Simulation summary

crystal	space group	functional	mean density of states in a window of roughly ±0.4 eV centred on EF [states/eV per atom]	spin polarization ratio near the Fermi energy [%]	shear modulus (VRH average) [GPa]	VRH Young's modulus [GPa]	maximum site-projected spin moment [μ_B]	Poisson's ratio (Hill)
NbFeSe2	P21/c	rVV10	0.572	-18.53	20.55	53.56	2.007	0.303